DFT results

DFT-r2SCAN gives amorphous Ge0.8Al0.2O1.9 on 4H-SiC (remark: a learned potential made the glass) an insulator density of 3.437 g/cm³ and an insulator's optical permittivity of 2.549.

DFT-r2SCAN predicts that MoS$_2$ monolayer with an amorphous B$_2$Si$_2$O$_7$ overlayer (remark: a learned potential made the glass; this method failed its lab check) has an insulator density of 1.890 g/cm³ and an insulator's optical permittivity of 2.024.

DFT-r2SCAN predicts that amorphous Lu0.8Hf0.2O1.6 on Ge (remark: a learned potential made the glass; this method failed its lab check) has an insulator density of 9.292 g/cm³ and an insulator's optical permittivity of 3.752.

DFT-r2SCAN predicts that GaN with an amorphous HfO$_2$ overlayer (remark: a learned potential made the glass) has an insulator density of 8.912 g/cm³ and an insulator's optical permittivity of 4.128.

DFT-r2SCAN predicts that GaN with an amorphous Sm$_{0.9}$Sr$_{0.1}$O$_{0.88}$N$_{0.38}$ overlayer (remark: a learned potential made the glass) has an insulator density of 6.527 g/cm³ and an insulator's optical permittivity of 4.681.

DFT-r2SCAN predicts that SiGe$_3$ with an amorphous SiO$_2$ overlayer (remark: a learned potential made the glass; this method failed its lab check) has an insulator density of 2.308 g/cm³ and an insulator's optical permittivity of 2.179.

DFT-r2SCAN predicts that GaN with an amorphous Hf$_{0.9}$Mg$_{0.1}$O$_{1.9}$ overlayer (remark: a learned potential made the glass) has an insulator density of 8.674 g/cm³ and an insulator's optical permittivity of 4.077.

DFT-r2SCAN gives Ga$_2$AsSb with an amorphous La$_{0.8}$Mg$_{0.2}$O$_{1.4}$ overlayer (remark: a learned potential made the glass; this method failed its lab check) an insulator density of 5.582 g/cm³ and an insulator's optical permittivity of 3.969.